Calculated properties

crystal & case & method & remark & thermochemical threshold E$_{th}$(0 K) [eV] \\
\hline
electron-induced cleavage of a free Bi(NH$_{2}$)$_{3}$ molecule into neutral Bi(NH$_{2}$)$_{2}$, the NH$_{2}$⁺ fragment ion and 2 outgoing electrons & - & ωB97M-V//ωB97X-D3(BJ) & not checked against measurements & 13.60 \\
gas-phase ion-pair formation e⁻ + AlMe2(CF3) → AlMe2⁺ + CF3⁻ + e⁻ & - & B2GP-PLYP-D3(BJ)//ωB97X-D3(BJ) & not checked against measurements & 7.93 \\
gas-phase dissociative electron attachment e⁻ + (CH2SiH2)2 → C2H7Si2 (SMILES [CH]1[SiH2]C[SiH2]1) + H⁻ & parent molecule: 1,3-disilacyclobutane & B2GP-PLYP-D3(BJ)//ωB97X-D3(BJ) & not checked against measurements & 3.60 \\
gas-phase DI process e⁻ + Rh(O$_{2}$CH)$_{3}$ → 2e⁻ + Rh(O$_{2}$CH)$_{2}$⁺ + O$_{2}$CH & - & ωB97M-V//ωB97X-D3(BJ) & not checked against measurements; a ground state's spin is unsure & 12.28 \\
the gas-phase dissociative electron attachment e⁻ + TiCpCl3 → TiCl3⁻ + Cp & - & B2GP-PLYP-D3(BJ)//ωB97X-D3(BJ) & not checked against measurements & 1.52 \\
process SiF$_{2}$(NH$_{2}$)(g) + e⁻ → SiF(NH$_{2}$)(g) + F⁺(g) + 2e⁻ & - & B2GP-PLYP-D3(BJ)//ωB97X-D3(BJ) & not checked against measurements & 21.91 \\
gas-phase dissociative electron attachment e⁻ + SiH3(dmp) → SiH3⁻ + dmp & dmp: 3-dimethylaminopropyl & PBE0-D3(BJ)//ωB97X-D3(BJ) & not checked against measurements & 2.20 \\
dissociative attachment of a free electron to As(O)H (gas phase, products AsH⁻ and O) & - & CCSD(T)//ωB97X-D3(BJ) & not checked against measurements & 3.63 \\
gas-phase dissociative electron attachment e⁻ + GaMe2Et → GaMeEt + CH3⁻ & - & PBE0-D3(BJ)//ωB97X-D3(BJ) & not checked against measurements & 3.18 \\
dissociative attachment of a free electron to MoF$_{5}$(SH) (gas phase, products MoF$_{4}$(SH)⁻ and F) & - & B2GP-PLYP-D3(BJ)//ωB97X-D3(BJ) & not checked against measurements & 0.29 \\
dissociative attachment of a free electron to CHF$_{2}$Br (gas phase, products CHFBr⁻ and F) & - & PBE0-D3(BJ)//ωB97X-D3(BJ) & not checked against measurements & 3.73 \\
electron-impact ion-pair formation from gas-phase C$_{2}$H$_{5}$ yielding CH$_{3}$⁺ and CH$_{2}$⁻ & parent molecule: ethyl radical & PBE0-D3(BJ)//ωB97X-D3(BJ) & not checked against measurements & 13.70 \\
gas-phase DEA reaction HfF$_{3}$(OH) + e⁻ → HfF$_{2}$(OH) + F⁻ & - & r²SCAN-D4//ωB97X-D3(BJ) & not checked against measurements & 3.62 \\
gas-phase DEA reaction Si(O)H$_{2}$ + e⁻ → Si(O)H + H⁻ & - & PBE0-D3(BJ)//ωB97X-D3(BJ) & not checked against measurements & 2.75 \\
the gas-phase dissociative ionization e⁻ + Zn(NHtBu) → Zn + NHtBu⁺ (rearranged) + 2 e⁻ & - & CCSD(T)//ωB97X-D3(BJ) & not checked against measurements & 5.97 \\
the gas-phase dissociative electron attachment e⁻ + IrCl2(NH2) → IrCl2 + NH2⁻ & - & ωB97M-V//ωB97X-D3(BJ) & not checked against measurements & 1.86 \\
gas-phase dissociative ionization e⁻ + SbCl2(OMe) → SbCl(OMe) + Cl⁺ + 2 e⁻ & - & r²SCAN-D4//ωB97X-D3(BJ) & not checked against measurements & 16.61 \\
gas-phase dissociative electron attachment e⁻ + CF3C≡CH → CF3CC + H⁻ & parent molecule: 3,3,3-trifluoropropyne & r²SCAN-D4//ωB97X-D3(BJ) & not checked against measurements & 4.94 \\
gas-phase dissociative electron attachment e⁻ + HfCp2Br → HfCpBr⁻ + Cp & - & PBE0-D3(BJ)//ωB97X-D3(BJ) & not checked against measurements & 3.91 \\
gas-phase dissociative ionization e⁻ + MoCp(OH)2 → MoCp(OH)⁺ + OH + 2 e⁻ & - & B2GP-PLYP-D3(BJ)//ωB97X-D3(BJ) & not checked against measurements; a ground state's spin is unsure & 9.79 \\
the gas-phase dissociative electron attachment e⁻ + CFCl2I → CFClI + Cl⁻ & - & PBE0-D3(BJ)//ωB97X-D3(BJ) & not checked against measurements & -0.47 \\
O⁻ formation from gaseous AlOF by electron-induced ion-pair dissociation, leaving AlF⁺ & - & r²SCAN-D4//ωB97X-D3(BJ) & not checked against measurements & 12.26 \\
process ZrCl$_{2}$Br$_{2}$(g) + e⁻ → ZrCl$_{2}$Br(g) + Br⁺(g) + 2e⁻ & - & PBE0-D3(BJ)//ωB97X-D3(BJ) & not checked against measurements & 15.95 \\
the gas-phase dissociative ionization e⁻ + ZnEt2(OMe2) → ZnEt2 + Me2O⁺ + 2 e⁻ & - & ωB97M-V//ωB97X-D3(BJ) & not checked against measurements & 10.03 \\
the gas-phase dissociative ionization e⁻ + TeHBr → TeBr + H⁺ + 2 e⁻ & - & ωB97M-V//ωB97X-D3(BJ) & not checked against measurements & 15.97 \\
gas-phase DEA reaction TaO$_{2}$H + e⁻ → TaO$_{2}$ + H⁻ & - & B2GP-PLYP-D3(BJ)//ωB97X-D3(BJ) & not checked against measurements & 2.42 \\
process XeF$_{2}$(g) + e⁻ → XeF(g) + F⁺(g) + 2e⁻ & - & CCSD(T)//ωB97X-D3(BJ) & not checked against measurements & 19.85 \\
gas-phase dissociative ionization e⁻ + BCl3(NHMe2) → BCl2(NHMe2)⁺ + Cl + 2 e⁻ & - & ωB97M-V//ωB97X-D3(BJ) & not checked against measurements & 10.18 \\
the gas-phase dissociative electron attachment e⁻ + InHBr → InH + Br⁻ & - & ωB97M-V//ωB97X-D3(BJ) & not checked against measurements & -1.09 \\
gas-phase dissociative ionization e⁻ + BH(NEt2) → BH⁺ + NEt2 + 2 e⁻ & - & B2GP-PLYP-D3(BJ)//ωB97X-D3(BJ) & not checked against measurements & 14.22 \\
gas-phase dissociative electron attachment e⁻ + MgH(OiPr) → Mg(OiPr) + H⁻ & - & B2GP-PLYP-D3(BJ)//ωB97X-D3(BJ) & not checked against measurements & 2.33 \\
gas-phase dissociative ionization e⁻ + TaCl4(OMe) → TaCl3(OMe)⁺ + Cl + 2 e⁻ & - & r²SCAN-D4//ωB97X-D3(BJ) & not checked against measurements & 10.35 \\